First-principles data

crystal, symmetry, functional, result
La2Pd3PtSi4, P-4m2, r²SCAN, interband part of Im ε(ω) at a photon energy of 0.5 eV 67; interband part of Im ε(ω) at a photon energy of 0.75 eV 44; interband part of Im ε(ω) at a photon energy of 1 eV 24; interband part of Im ε(ω) at a photon energy of 1.25 eV 21; interband part of Im ε(ω) at a photon energy of 1.5 eV 16; interband part of Im ε(ω) at a photon energy of 2 eV 12
SrPd2As2, P4/nmm, r²SCAN, unscreened Drude ħω_p 4.07 eV; smallest eigenvalue of the unscreened plasma frequency tensor 2.29 eV; ħω of the lowest plasmon 14.64 eV; plasmonic quality factor −ε1/ε2 at 633 nm 0.85; αs (opaque sample) 39 %; luminous transmittance of a 10 nm thick film 52 %
MnO4Rb, Pnma, r²SCAN, me* 6.30 mₑ
Au6RhSc2, C2/m, r²SCAN, unscreened Drude ħω_p 4.04 eV; smallest eigenvalue of the unscreened plasma frequency tensor 3.81 eV; ħω of the lowest plasmon 10.88 eV; αs (opaque sample) 43 %; luminous transmittance of a 10 nm thick film 20 %; hyperbolic bandwidth 0.00 eV